Simulation summary

pristine (1̄11) facet of m-HfO₂, Si atom (bonded to 3 H and Si) of intact adsorbed Si2H6, θ = 0.76 nm⁻²
functional: HSE06 ΔSCF on r2SCAN+rVV10 geometries
remark: not checked against measurements; at best metastable, as a reacted form is lower
Si 2p3/2 BE shift (reference: Si attached to Si and 3 H in Si₂H₆ vapor): -1.67 eV